Computed values

1. SOCl2 on an otherwise clean Ir(111) surface, coverage 0.98 per nm², reacted: split into SO (on Ir) and 2 × Cl (on Ir), 2 S-Cl bonds opened: rev-vdW-DF2 shortest S_ads–Ir_surf bond distance 2.30 Å